Calculated properties

formula, symmetry, case, functional, remark, result, experiment
Ta5VPt2, P-4m2, spins antiparallel between neighbouring (001) planes, PBEsol, -, lattice constant a 5.108 Å; lattice constant c 5.031 Å; density 17.03 g/cm³; mean distance to the nearest neighbour 2.607 Å, -
Nb2V3Mo, R-3m, -, HSE06, -, volume 15 Å³ per atom, -
Ruddlesden-Popper K3Zn2F7, -, -, GW (G₀W₀@HSE06), -, onset of strong absorption (10 per μm) 10.85 eV; reflectance at 589 nm 2.491 %; refractive index at 589 nm 1.375; extinction coefficient at 589 nm 0.000; refractive index at 193 nm 1.417; extinction coefficient at 193 nm 0.000, -
HgSe, P3221, +0.8% uniaxial strain along [1-100], r2SCAN, -, computed band gap 1.3 eV, unstrained HgSe (F-43m): band gap = 0.0 eV (zero-gap material)
CoNi, Pmma, at a pressure of 20 GPa, EAM (force field), -, volume 10 Å³ per atom, -
WTeO6, P-3, -, MACE-MPA-0 (machine-learned potential), -, bulk modulus 73 GPa, -
CdZn5STe3Se2, Pm, -, PET-OMat-S (machine-learned potential), without LO-TO splitting, highest zone-center phonon frequency 263 cm⁻¹, -
BaFeRhO6, P312, -, LDA, without LO-TO splitting, highest zone-center phonon frequency 681 cm⁻¹, -